amorphous SiO₂ with 4.1×10¹⁴ OH/cm², reaction O-[C3H9Si]* + MoOF4 → O-MoOF3* + [C3H9Si]F at a full inhibitor layer of (dimethylamino)trimethylsilane (bound by SiMe3(NMe2) + H* → SiC3H9* + C2H7N; 2.8 per nm²), less one molecule per cell,, 1.45 nm² cell, gas at 10 Pa | transition-state theory on ωB97M-V//r2SCAN+rVV10 (remark: not checked against measurements; one patch of a glass that a learned potential made; the slab has a lower form; with estimated vibrations) | log10(k/s⁻¹) from the adsorbed state at 400 °C: 1.4
amorphous Al₂O₃ with 7.2×10¹⁴ OH/cm², reaction MoCl5 → MoCl4* + Cl* at a full inhibitor layer of 1-octanethiol (bound by OctSH + OH* → C8H17S* + H2O; 4.5 per nm²), 1.11 nm² cell, gas at 10 Pa | transition-state theory on rev-vdW-DF2//r2SCAN+rVV10 (remark: not checked against measurements; from a constrained structure, not a true saddle; one patch of a glass that a learned potential made; the slab has a lower form; with estimated vibrations) | log10(k/s⁻¹) from the adsorbed state at 400 °C: -11.6
amorphous Si₃N₄ surface with 4.3 NH₂ nm⁻² and 4.3 NH nm⁻², reaction N-H* + MoO2Cl2 → N-MoO2Cl* + HCl at a full inhibitor layer of benzotriazole (bound by benzotriazole + NH2* → C6H4N3* + NH3; 3.4 per nm²), 1.16 nm² cell, gas at 10 Pa | transition-state theory on rev-vdW-DF2//r2SCAN+rVV10 (remark: not checked against measurements; a higher saddle may lie on the way; an unconfirmed saddle; its edge-sharing tetrahedra may be unusually reactive; one patch of a glass that a learned potential made; the slab has a lower form; with estimated vibrations) | log10(k/s⁻¹) from the adsorbed state at 400 °C: 0.5
bare Ru(0001), reaction RuO4 → RuO4* (between the inhibitors) at a full inhibitor layer of butanal (bound by butanal → C4H7O* + ½ H2; 3.8 per nm²), 1.57 nm² cell, gas at 10 Pa | transition-state theory on optB88-vdW//r2SCAN+rVV10 (remark: not checked against measurements; from a constrained structure, not a true saddle; the adsorbed precursor is ionized, so this holds only at about one per cell; the inhibitors move aside, over an unknown barrier; the top may be a constrained point on the way into the layer; with estimated vibrations) | log10(k/s⁻¹) from the adsorbed state at 250 °C: 5.7
clean W(110) surface, reaction Hf(NEtMe)4 → C12H31HfN4* + H* (by C-H scission; Hf(NEtMe)4 = tetrakis(ethylmethylamido)hafnium) at a full inhibitor layer of butylphosphonic acid (bound by BuPO3H2 → PC4H10O3* + ½ H2; 5.4 per nm²), less one molecule per cell,, 1.48 nm² cell, gas at 10 Pa | transition-state theory on rev-vdW-DF2//r2SCAN+rVV10 (remark: not checked against measurements; a higher saddle may lie on the way; an unconfirmed saddle; the reference layer relaxed to a lower form; with estimated vibrations) | log10(k/s⁻¹) from the adsorbed state at 250 °C: -16.8
Si(100)-(2×1):H with one H per dimer atom, reaction PCl3 → PCl2* + Cl* (opening one of the surface's Si-Si bonds), 1.18 nm² cell, gas at 10 Pa | transition-state theory on ωB97M-V//r2SCAN+rVV10 (remark: r2SCAN+rVV10 missed its lab check on sticking probabilities; with estimated vibrations) | log10(k/s⁻¹) from the adsorbed state at 250 °C: -5.2
bare Cu(111), reaction imidazole → N2C3H3* + H* (by N-H scission), 0.88 nm² cell, gas at 10 Pa | transition-state theory on optB88-vdW//r2SCAN+rVV10 (remark: r2SCAN+rVV10 missed its lab check on sticking probabilities; with estimated vibrations) | log10(k/s⁻¹) from the adsorbed state at 250 °C: 0.5
amorphous HfO₂ with 6.7×10¹⁴ OH/cm², reaction Hf(NMe2)4 → HfC8H24N4(H)* (in which the surface's O-H bond parts, with what it took from the surface in brackets; Hf(NMe2)4 = tetrakis(dimethylamido)hafnium) at a full inhibitor layer of (dimethylamino)trimethylsilane (bound by SiMe3(NMe2) + H* → SiC3H9* + C2H7N; 2.5 per nm²), less one molecule per cell,, 1.19 nm² cell, gas at 10 Pa | transition-state theory on optB88-vdW//r2SCAN+rVV10 (remark: not checked against measurements; from a constrained structure, not a true saddle; one patch of a glass that a learned potential made; with estimated vibrations) | log10(k/s⁻¹) from the adsorbed state at 250 °C: 7.4
clean Mo(110) surface, reaction Mo(PhEt)2 → C16H19Mo* + H* (by C-H scission; Mo(PhEt)2 = bis(ethylbenzene)molybdenum) at a full inhibitor layer of acetylacetone (enol) (bound by Hacac → C5H7O2* + ½ H2; 3.3 per nm²), 1.54 nm² cell, gas at 10 Pa | transition-state theory on rev-vdW-DF2//r2SCAN+rVV10 (remark: not checked against measurements; with estimated vibrations) | log10(k/s⁻¹) from the adsorbed state at 250 °C: -7.4
clean TiN(100), reaction RuCp2 → C10H9Ru* + H* (by C-H scission, with the H going to the surface's N; RuCp2 = bis(cyclopentadienyl)ruthenium) at a full inhibitor layer of butylphosphonic acid (bound by BuPO3H2 → PC4H10O3* + ½ H2; 5.6 per nm²), 1.78 nm² cell, gas at 10 Pa | transition-state theory on rev-vdW-DF2//r2SCAN+rVV10 (remark: not checked against measurements; a surface atom is drawn up, over an unknown barrier; from a constrained structure, not a true saddle; its electronic state is in doubt; with estimated vibrations) | log10(k/s⁻¹) from the adsorbed state at 250 °C: -127.8
Cu₂O(100) with bridging OH at an areal density of 5.6/nm², standing in for copper's native oxide, reaction SiMe3(NMe2) → SiMe3* + NMe2* (with further changes of bonds; SiMe3(NMe2) = (dimethylamino)trimethylsilane), 1.43 nm² cell, gas at 10 Pa | transition-state theory on rev-vdW-DF2//r2SCAN+rVV10 (remark: this method missed its lab check on sticking probabilities; with estimated vibrations) | log10(k/s⁻¹) from the adsorbed state at 250 °C: -3.6
amorphous TiO₂ with 4.1×10¹⁴ OH/cm², reaction MoCl5 → MoCl4* + Cl* at a full inhibitor layer of acetylacetone (enol) (bound by Hacac + OH* → C5H7O2* + H2O; 2.0 per nm²), 1.46 nm² cell, gas at 10 Pa | transition-state theory on optB88-vdW//r2SCAN+rVV10 (remark: not checked against measurements; from a constrained structure, not a true saddle; one patch of a glass that a learned potential made; the top may be a constrained point on the way into the layer; with estimated vibrations) | log10(k/s⁻¹) from the adsorbed state at 400 °C: 11.8